When ReMoO6 (P4/nmm) is calculated with PBE, the vt (polycrystal) is 4.007 km/s and the Debye temperature from elastic constants is 553.6 K.

We ran PBE on B4SbAs2P (P-42m) and found that its vt (polycrystal) is 4.835 km/s and its Debye temperature from elastic constants is 649.5 K.

We ran PET-MAD-S 1.6+D3(BJ) (machine-learned potential) on YInN2 (P3m1) and found that its vt (polycrystal) is 3.680 km/s and its Debye temperature from elastic constants is 512.8 K.

We ran MACE-MPA-0+D3(BJ) (machine-learned potential) on ordered Sc0.5In0.5N (Imma) and found that its vt (polycrystal) is 4.269 km/s and its Debye temperature from elastic constants is 617.7 K.